First-principles data

MgVO3 (space group Cmcm), Se substituting for Mg, 1 in 8 / HSE06 (remark: doubtful: it includes the strain energy of another functional's geometry) / ΔE_sub 7.6 eV
NbAgCs2S4 (space group P-1, #2), gold on the silver site, substituted fraction x = 1/4 / PBEsol (remark: doubtful: the cell isn't fully relaxed) / ΔE_sub 0.3 eV
In4PAs3 (space group Pm, #6), selenium on the phosphorus site, substituted fraction x = 1/4 / MS-B86bl (remark: doubtful: it includes the strain energy of another functional's geometry) / ΔE_sub -0.2 eV
AuSiAs (space group P1), Bi substituting for Si (site 2 of 2), 1 in 12 / PBEsol / ΔE_sub 1.3 eV
Zn3BeTe4 (space group P-43m, #215), antimony on the tellurium site, substituted fraction x = 1/16 / r2SCAN+SOC (remark: doubtful: it includes the strain energy of another functional's geometry) / ΔE_sub 1.6 eV
A15 Mo3Si (space group Pm-3n), Al substituting for Mo, 1 in 24 / HSE06 / ΔE_sub 0.9 eV
β-niobium subcarbide (space group P-31m, #162), indium on the niobium site, substituted fraction x = 1/18 / SCAN (remark: doubtful: it includes the strain energy of another functional's geometry) / ΔE_sub 3.1 eV
Hf4SiC2 (space group P21/m, #11), boron on the carbon site, substituted fraction x = 1/8 / r2SCAN / ΔE_sub 1.0 eV
Pt3Ti4ZrSi8 (space group Pm, #6), cobalt on the platinum site (site 2 of 3), substituted fraction x = 1/6 / r2SCAN+rVV10 / ΔE_sub 0.6 eV
β-MoGe2 (space group I4/mmm), Sn substituting for Ge, 1 in 18 / PBEsol / ΔE_sub 0.8 eV
delafossite silver indium oxide (space group R-3m, #166), selenium on the silver site, substituted fraction x = 1/16 / OFR2 (remark: doubtful: it includes the strain energy of another functional's geometry) / ΔE_sub 0.7 eV
hexagonal BaTiO3 (space group P63/mmc), P substituting for O (site 1 of 2), 1 in 18 / r2SCAN / ΔE_sub 7.1 eV
SnZnSc6N8 (space group P-42m, #111), yttrium on the scandium site (site 2 of 3), substituted fraction x = 1/12 / HSE06 (remark: doubtful: it includes the strain energy of another functional's geometry) / ΔE_sub 0.6 eV
Mn3Ge (space group I4/mmm), Fe substituting for Mn (site 1 of 2), 1 in 24 / r2SCAN (remark: doubtful) / ΔE_sub 0.7 eV
KNbO3 (space group Pm), Hf substituting for K, 1 in 6 / HSE06 / ΔE_sub 0.6 eV
InAl5N4As2 (space group R3), B substituting for Al (site 2 of 3), 1 in 10 / r2SCAN+D3(BJ)-ATM / ΔE_sub 3.2 eV